First-principles data

Q: What does r2SCAN give for CdZnSb2 [Pca2_1] (temperature: 300)?
A: The highest principal lattice thermal conductivity (LTC) at room temperature from an r2SCAN phonon BTE calculation is 0.58 W/mK, the r2SCAN-BTE orientationally averaged lattice thermal conductivity at room temperature in the isotopically pure limit is 0.51 W/mK, the proportion of heat-carrying phonon scattering due to four-phonon interactions in an r2SCAN BTE calculation at room temperature is 33.9 %, the phonon mean free path at 50% cumulative lattice thermal conductivity at room temperature (BTE, r2SCAN) is 23.0 nm, the aa component of the lattice thermal conductivity tensor at room temperature (BTE with r2SCAN force constants) is 0.54 W/mK and the κ_L along b at room temperature (r2SCAN, phonon BTE) is 0.40 W/mK.

Q: What does HSE06 give for silicon sesquitelluride [R3]?
A: The computed E_g is 2.50 eV.
Experiment gives Si2Te3 (hexagonal, P-31c) a band gap of 1.89 eV.

Q: What does r2SCAN give for Tl2BiInS4 [C2/m]?
A: The calculated density is 6.91 g/cc, the E_hull (compound itself excluded from the hull) is 11 meV per atom and the cohesion energy is 3.17 eV per atom.

Q: What does TASK give for NaMgP [P6_3mc]?
A: The computed offset of the lowest direct gap above the band gap from the TASK meta-GGA is 0.42 eV.

Task: estimate the r2SCAN result for NiMn5N5 [C2/m].
Answer: heat of formation -0.49 eV per atom

Task: estimate the r2SCAN result for NaHg4 [I4/m].
Answer: G 5 GPa and Young's modulus E 13 GPa

Q: What does r2SCAN+rVV10 give for sanbornite (barium disilicate)?
A: The G is 37 GPa and the Young's modulus E is 93 GPa.

Task: estimate the r2SCAN+rVV10 result for AgBi4Cu3O4Se4 [P-42m].
Answer: computed E_g 0.55 eV

Q: What does HSE06, on the structure from r2SCAN+U, of the electrons alone, at long wavelengths give for AlCrO2(OH)2 [Pm]?
A: The birefringence δ is 0.035 and the refractive index (RI) is 1.927.

Q: What does Boltzmann equation in r2SCAN+rVV10 give for NaGaTe2 [I4/mcm] (temperature: 300)?
A: The r²SCAN+rVV10 κ_l,avg at room temperature is 1.07 W/mK, the smallest principal value of the lattice thermal conductivity tensor at room temperature from the Boltzmann transport equation with r²SCAN is 0.56 W/mK, the anisotropy factor κ_lat(max)/κ_lat(min) at room temperature from the BTE with the r2SCAN meta-GGA is 3.74, the r2SCAN BTE mode-averaged phonon linewidth normalized by frequency at room temperature is 5.57 % and the wave-like tunneling fraction of the lattice thermal conductivity at room temperature from the Boltzmann transport equation with r2SCAN is 10.38 %.

Q: What does r2SCAN give for Ca6SiBi2 [P2_1/c]?
A: The heat of formation is -0.67 eV per atom.

Task: estimate the HSE06 result for In2SnTa2O6 [C2/m].
Answer: heat of formation -2.04 eV per atom

Q: What does r2SCAN give for the (112) surface plane of Mg5HgSi [P4/mmm]?
A: The vacuum work function is 3.83 eV.

Task: estimate the r2SCAN result for the (100) surface plane of NaAuGe2Cl6 [Pa-3].
Answer: specific surface energy 0.08 J/m²

Task: estimate the r2SCAN result for Sr2ZrTi(BO3)4 [R-3].
Answer: total magnetic moment per atom 0.00 μ_B/atom

Q: What does r2SCAN give for Sc3Mg7N2 [P-3m1]?
A: The r2SCAN square-wire resistivity ρ (w = 8 nm, T = 300 K) is 21.6 μΩ·cm and the weight resistivity due to phonon scattering (T = 300 K) is 36.0 μΩ cm g/cm³.

Task: estimate the r2SCAN result for ZnAlSiN3 [Cm].
Answer: calculated density 4.36 g/cc, E_hull (compound itself excluded from the hull) 48 meV per atom and cohesion energy 5.16 eV per atom

Task: estimate the r2SCAN+U with independent particles and r2SCAN+U's gap, at long wavelengths result for AlCr12Rh7O48 [R3].
Answer: static birefringence Δn (IPA) 0.019 and zero-frequency IPA refractive index n(0) 2.94

Task: estimate the r2SCAN result for CoCuAl3 [P3m1] (spin-orbit: if heavy).
Answer: r2SCAN resistivity of a square wire of width 8 nm at room temperature, including any spin-orbit correction 23.6 μΩ·cm

Q: What does r2SCAN+rVV10 give for Ni2Zr3S6 [R3]?
A: The G is 51 GPa and the Young's modulus E is 130 GPa.

Task: estimate the r2SCAN+rVV10 result for Nd2GeSe [P4/mmm].
Answer: heat of formation -1.65 eV per atom

Task: estimate the r2SCAN result for the (110) surface plane of indium tellurate [P4_2/mnm].
Answer: valence band maximum below the vacuum level 7.48 eV

Q: What does r2SCAN+rVV10 give for NiNb8PTe8 [P422]?
A: The calculated density is 5.84 g/cc, the E_hull (compound itself excluded from the hull) is 20 meV per atom, the cohesion energy is 5.21 eV per atom and the D(E_F) is 0.52 per eV per atom.

Task: estimate the r2SCAN result for the (100) surface plane of cristobalite-type boron arsenate [I-4].
Answer: specific surface energy 0.66 J/m²

Q: What does r2SCAN+U+rVV10 give for Ba2SrNi3O9 [R-3c]?
A: The G is 60 GPa and the Young's modulus E is 154 GPa.

Q: What does r2SCAN give for CaHfV2O8 [I-4]?
A: The V/N is 11.1 Å^3/atom.

Task: estimate the r2SCAN result for TiAu4 [I4/m].
Answer: largest atomic magnetic moment 0.57 μ_B, volume magnetization μ_0M 0.00 T, absolute value of the spin polarization at E_F 0.00 % and energy change from FM to the most stable non-FM ordering -13 meV per magnetic atom

Q: What does r2SCAN give for ThSc2Pd [Cmcm]?
A: The calculated density is 7.42 g/cc, the cohesion energy is 4.94 eV per atom and the D(E_F) is 1.039 per eV per atom.

Q: What does r2SCAN give for K3Cu2MgF9 [P4/nbm]?
A: The wavenumber of the softest optical mode at Γ across the two spin configurations is 79 1/cm and the zone-center phonon frequency shift due to spin-phonon coupling is 11 1/cm.

Task: estimate the r2SCAN+U result for Bi2NiO6 [Pbcn].
Answer: G 56 GPa and Young's modulus E 148 GPa

Q: What does r2SCAN give for VRuIr6 [Fm-3m]?
A: The calculated density is 19.43 g/cc, the E_hull (compound itself excluded from the hull) is 23 meV per atom, the cohesion energy is 6.99 eV per atom and the D(E_F) is 0.65 per eV per atom.

Q: What does Boltzmann equation in r2SCAN give for Cu2SiO3 [Cmc2_1]?
A: The wave-like tunneling fraction of the lattice thermal conductivity at room temperature from the Boltzmann transport equation with r2SCAN is 9.65 %, the anisotropy factor κ_lat(max)/κ_lat(min) at room temperature from the BTE with the r2SCAN meta-GGA is 1.65, the smallest principal value of the lattice thermal conductivity tensor at room temperature from the Boltzmann transport equation with r²SCAN is 2.84 W/mK, the r2SCAN BTE mode-averaged phonon linewidth normalized by frequency at room temperature is 2.80 % and the directionally averaged lattice thermal conductivity κ_L at room temperature from the r2SCAN phonon BTE is 3.68 W/mK.